Task: estimate the GGA-PBEsol result for CoNiCuIn [F-43m] (in the CoNiCuAl lattice).
Answer: mean distance to the nearest neighbour 2.443 Å and mean distance from the In site to its 8 nearest neighbours 2.443 Å

Q: What does GGA-PBEsol give for Sn5C4Ge [R3m]?
A: The lattice constant a is 3.522 Å, the lattice constant c is 50.56 Å, the density is 6.548 g/cm³, the mean distance to the nearest neighbour is 2.233 Å, the shortest distance from Ge to its first shell of neighbours is 2.770 Å and the longest distance from Ge to its first shell of neighbours is 3.087 Å.

Q: What does HSE06@PBE give for a sheet of Mg2H2O3 (+3% equibiaxial in-plane strain)?
A: The electron affinity is 0.93 eV.

Task: estimate the revPBE result for VNbO4 [Cmmm].
Answer: density of states within about 0.2 eV of the Fermi level 0.579 states/eV per atom, spin polarisation near the Fermi level 88.75 % and largest spin moment on one atom 1.671 μB

Q: What does GGA-PBEsol give for Ir4ZrGa3 [Im-3m]?
A: The volume is 14.7 Å³/atom.

Q: What does GGA-PBEsol give for HfWCTi [R3m]?
A: The volume is 14.8 Å³/atom.

Task: estimate the GGA-PBE result for Ni9Zn3B2C3 [P-62m].
Answer: magnetic moment 0.00 μB/atom

Q: What does GGA-PBE give for HfZrSi2O8 [Cmm2] (in the HfZrTi2O8 lattice)?
A: The mean distance to the nearest neighbour is 1.879 Å and the mean distance from the Si site to its 6 nearest neighbours is 1.926 Å.

Task: estimate the MACE-MPA-0 (machine-learned potential) result for CdSc2S4 [P1].
Answer: formation energy -1.33 eV/atom

Q: What does MACE-MPA-0 (machine-learned potential) give for KLaHfBiO6 [F-43m]?
A: The volume is 15.2 Å³/atom.

Task: estimate the GGA-PBE result for Cd2Zn2S3Se [P3m1].
Answer: theoretical band gap 0.90 eV

Task: estimate the GGA-PBEsol result for MgTiO3 [Pm-3m].
Answer: formation energy -2.61 eV/atom
As measured, MgTiO3 (geikielite, R-3) has a formation enthalpy of -375.8 kcal/mol.

Task: estimate the r²SCAN result for ferroelectric LiNbO3 [R3c] (uniaxial [1-100] strain of -2%).
Answer: lowest optical phonon at the zone centre (negative if imaginary) 158.2 cm⁻¹, mean electronic relative permittivity 4.907 and long-wavelength refractive index (mean over directions) 2.215
Experiment gives unstrained LiNbO3 (R3c) an electronic permittivity of 4.5 (single crystal, at 1060 nm, square of refractive index at 1.06 um). Experiment gives unstrained LiNbO3 (trigonal, R3c) a refractive index of 2.286 (at 633 nm).

Task: estimate the r²SCAN result for Pb2FeNbO6 [P4/mmm].
Answer: magnetic moment 0.48 μB/atom

Task: estimate the DFT-LDA result for ordered MoS0.5Te1.5 [P3m1] (-2% equibiaxial strain in (0001)).
Answer: hole mass (harmonic mean over directions) 1.565 m_e

Q: What does WC give for NaLiNb2O6 [R3]?
A: The hole mass (harmonic mean over directions) is 2.526 m_e.